DFT results

Ir<sub>7</sub>Rh<sub>2</sub> (P-31m), (11-20) facet, 7.0 Å slab
functional: r2SCAN+D3(BJ)+SOC
remark: doubtful
electronic DOS in a window of about ±0.2 eV centered on the Fermi energy: 1.272 states/eV per atom

La<sub>2</sub>RhSn<sub>4</sub> (Amm2)
functional: PBEsol
electronic DOS in a window of about ±0.2 eV centered on the Fermi energy: 0.559 states/eV per atom
Voigt–Reuss–Hill shear modulus: 34.05 GPa
Young's modulus E in the Hill approximation: 88.36 GPa
Poisson's ratio from the Hill-averaged bulk and shear moduli: 0.297
longitudinal sound velocity v<sub>l</sub> (polycrystalline): 3.888 km s⁻¹
polycrystalline shear wave velocity: 2.088 km s⁻¹